Computed values

Formula & Symmetry & Case & Functional & Result \\
\hline
Hf2Sb3 & P4/nmm & (110) face & r²SCAN+rVV10 & E_surf 0.79 J/m^2 \\
CuMg5O6 & C2/m & - & r²SCAN+U & G 113 GPa; Young's modulus 276 GPa \\